DFT results

When tetragonal Pt$_5$GaP in P4/mmm, tetragonal is calculated with HSE06 (remark: without LO-TO splitting), the maximum zone-center phonon frequency (no LO-TO splitting) is 356 cm^-1.

We ran PBEsol on orthorhombic ordered In$_{0.5}$Al$_{0.5}$P$_{0.5}$Sb$_{0.5}$ in Pmm2, orthorhombic (pressure: 2 GPa) (remark: without LO-TO splitting) and found that its maximum zone-center phonon frequency (no LO-TO splitting) is 389 cm^-1.